At the PET-OMat-S (machine-learned potential) level, Pu2Rh2In in P4/mbm, no. 127 shows a second-order elastic constant C44 of 29.83 GPa, a Poisson's ratio νH in the Hill approximation of 0.372, a vL (polycrystal) of 3.257 km/s, a polycrystalline transverse sound velocity of 1.472 km/s and a ΘD (elastic) of 179.0 K.

According to DFT (r2SCAN), DyFe3B2 in P6/mmm, no. 191 (remark: doubtful) has a formation energy per atom of -0.2 eV per atom.

At the DFT (r2SCAN) level, MgGa2Te4 in I422, no. 97 (at a pressure of 4 GPa) shows a density of states within about 0.2 eV of the Fermi energy of 0.061 states/eV per atom.

At the DFT (r2SCAN) level, Hf2TiW3C2 in P3m1, no. 156 ((0001) in-plane biaxial strain of +0.75%) shows a volume of 15 Å³/atom.

At the rev-vdW-DF2 level, TaNbWMo in P4222 (remark: doubtful: it includes the strain energy of another functional's geometry) shows a formation energy per atom of -0.1 eV per atom.

At the SOGGA level, Hf4Ti2SiGe3 in Amm2, no. 38 (uniaxial [100] strain of -2.4%) shows a density of states within about 0.2 eV of the Fermi energy of 0.814 states/eV per atom, a strain energy of 4.926 meV atom⁻¹ and a uniaxial stress (+ tensile, − compressive) of -3.805 GPa.

According to EV93, cubic perovskite TlMnCl3 in Pm-3m has a calculated energy gap of 3.0 eV.

At the DFT (r2SCAN) level, Sc4SbTe3 in Pmmm, no. 47 shows a density of states within about 0.4 eV of the Fermi energy of 0.640 states/eV per atom.

According to DFT (LDA), Nb3Fe2Cu in P4/mmm, no. 123 (constrained to the Hf3Fe2Cu lattice) has a magnetization M of 0.3 μB per atom.

At the r²SCAN+SOC level, SrFe2O6 in P6_3/mcm, no. 193 (remark: not the ground state) shows a maximum atom-resolved spin moment of 2.455 Bohr magnetons and a maximum absolute site-resolved orbital moment m_orb of 0.003 Bohr magnetons.

According to hybrid DFT (HSE06), InAl3N3Sb in Cm, no. 8 has a volume of 16 Å³/atom.

At the B1WC level, V2CoIrSi2 in P-4m2, no. 115 (+2% axial strain along [110] at fixed cross-section) shows a calculated Eg^dir of 1.263 eV.